Calculated properties

Crystal  Symmetry  System  Method  Remark  Defect formation enthalpy ΔHf [eV]
RuAl  R-3m  neutral Al vacancy, under +1% of biaxial strain in the (111) plane, 32-atom cell, Ru-rich  revPBE  doubtful: it includes the strain energy of another functional's geometry  2.92
HfSTe  P-6m2  neutral Te_S defect, relative to the pure elements, supercell of 24 atoms  MACE-MPA-0 (machine-learned potential)  doubtful: it includes the strain energy of another functional's geometry  1.01
ordered WSe1.75Te0.25  Pm  neutral Te_Se defect (site 7 of 7), relative to the pure elements, supercell of 24 atoms  DFT-PBE  doubtful: it includes the strain energy of another functional's geometry  1.14
SbScSeTe2  -  neutral Se_Sb defect in a sheet, relative to the pure elements, supercell of 35 atoms  DFT-PBEsol  -  1.02
Hf2Se3Te  P21/m  neutral Se vacancy (site 1 of 3), 24-atom cell, from the pure elements  r²SCAN+rVV10  doubtful: it includes the strain energy of another functional's geometry  4.19
RbS2Y  R-3m  neutral V_S defect, relative to the pure elements, supercell of 28 atoms  DFT-PBEsol  doubtful: it includes the strain energy of another functional's geometry  4.75
ordered In0.5Ga0.5As  P3m1  neutral Ga_In defect, relative to the pure elements, supercell of 36 atoms  DFT-PBEsol  -  -0.30
Bi2GeTe4  -  neutral Bi_Te defect (next to 3 Ge) in a sheet, in-plane strain εxx = εyy = +1%, 28 atoms per cell, elemental reference states  vdW-DF-C09  doubtful: it includes the strain energy of another functional's geometry  0.98
ordered SnSe0.5Te0.5  R-3m  neutral V_Se defect, relative to the pure elements, supercell of 28 atoms  DFT-r2SCAN  doubtful: it includes the strain energy of another functional's geometry  1.94
Co3Ge2SiTi3  P3  neutral V_Co defect, relative to the pure elements, supercell of 27 atoms  MACE-MPA-0 (machine-learned potential)  -  1.61
MoRu2Ir2Al4  P3m1  neutral Al vacancy (next to 6 Al and 4 Ir), 36-atom cell, from the pure elements  DFT-PBEsol  doubtful: a label or description may not fit the structure that was computed  1.30
CGe7Si8  P1  neutral V_Si defect (site 4 of 4), relative to the pure elements, supercell of 32 atoms  optB88-vdW  doubtful: it includes the strain energy of another functional's geometry  1.96
Al2CoNi  Pmma  neutral Al_Ni defect, relative to the pure elements, supercell of 32 atoms  DFT-r2SCAN  doubtful: it includes the strain energy of another functional's geometry  1.54
ordered Ga0.75Al0.25As  P3m1  neutral V_Al defect, relative to the pure elements, supercell of 32 atoms  MACE-MPA-0+D3(BJ) (machine-learned potential)  -  3.35
CHf4N3  I4/mmm  neutral V_N defect (site 1 of 2), relative to the pure elements, supercell of 32 atoms  DFT-r2SCAN  -  4.15
Ge4Si3  R3m  neutral V_Ge defect (site 6 of 8), germanium-rich, 42 atoms/cell  rev-vdW-DF2  doubtful: it includes the strain energy of another functional's geometry  1.59
NbO5Ta  Pm  neutral V_O defect (next to 2 Ta), relative to the pure elements, supercell of 28 atoms  DFT-PBEsol  -  5.22
PtSSe  P-3m1  neutral H interstitial, 24-atom cell, from the pure elements  PBE+D3(BJ)  -  0.67
Ge5Si  Cm  neutral V_Ge defect (next to 2 Ge and 2 Si), silicon-rich, 30 atoms/cell  optB88-vdW  doubtful: it includes the strain energy of another functional's geometry  2.70
ordered Hf0.5Ti0.5B2  P6/mmm  neutral V_B defect, relative to the pure elements, supercell of 24 atoms  DFT-PBEsol  -  3.74
S4TaW  P-3m1  neutral V_W defect, relative to the pure elements, supercell of 36 atoms  PET-MAD-S 1.6 (machine-learned potential)  doubtful: it includes the strain energy of another functional's geometry  5.58
carbon  R-3m  neutral C_i defect, relative to the pure elements, supercell of 36 atoms  rev-vdW-DF2  -  8.37
C4MoSi3  P3m1  neutral V_C defect (site 3 of 4), relative to the pure elements, supercell of 32 atoms  MACE-MPA-0 (machine-learned potential)  -  0.87
FeNi6Pt  Fm-3m  neutral Ni_Pt defect, relative to the pure elements, supercell of 32 atoms  SevenNet-0 (machine-learned potential)  -  0.33
Ga3AsSb2  P3m1  neutral Ga vacancy (next to 4 Sb), 24-atom cell, from the pure elements  DFT-PBE  -  1.98
IrPtPd2Si4  Pm  neutral O interstitial, 32-atom cell, from the pure elements  SevenNet-0 (machine-learned potential)  -  -1.18
ordered Sn0.5Ge0.5Se2  I-4  neutral V_Sn defect, in-plane strain: +0.8% biaxial, plane: (001), cell size: 30 atoms, μi = μi(pure element)  PET-MAD-S 1.6 (machine-learned potential)  -  3.31
SiGe3S8  C2  neutral S vacancy (site 2 of 4), 24-atom cell, from the pure elements  PET-OMat-S (machine-learned potential)  -  1.84
ScInN2  P2/m  neutral Sc-on-In antisite (site 1 of 2), 24-atom cell, from the pure elements  DFT-r2SCAN  -  -4.57
Li16Nb2N8O  R-3  neutral F interstitial, 27-atom cell, from the pure elements  DFT (LDA)  doubtful: it includes the strain energy of another functional's geometry  -2.98
In2NP  R3m  neutral H_i defect, relative to the pure elements, supercell of 28 atoms  MACE-MPA-0 (machine-learned potential)  -  -0.32
ordered MoS1.5Se0.5  Pmn21  neutral V_S defect (site 1 of 3), relative to the pure elements, supercell of 24 atoms  rVV10  doubtful: it includes the strain energy of another functional's geometry  2.92